DFT results

With transition-state theory on optB88-vdW//r2SCAN+rVV10, we obtain for the reaction HfCl4 → HfCl4 (which only trades Cl with the surface, and is left with no bond to it) on Si(100)-(2×1), with one Cl on each dimer atom (1.18 nm² cell, gas at 10 Pa) (remark: r2SCAN+rVV10 missed its lab check on sticking probabilities) a Arrhenius activation energy of the reaction from the adsorbed state (250 °C) of 0.80 eV, a log10 of the rate constant of the reaction from the adsorbed state in s⁻¹ (250 °C) of 3.5 and a log10 of the forward rate per site in s⁻¹, ignoring the reverse reaction (250 °C) of -5.3.
Calculations on the gas-phase dissociative ionization e⁻ + CrOF4 → CrOF3 + F⁺ + 2 e⁻ with ωB97M-V//ωB97X-D3(BJ) (remark: not checked against measurements; the double hybrid and the other functionals disagree) yield a thermochemical threshold energy at 0 K of 18.79 eV.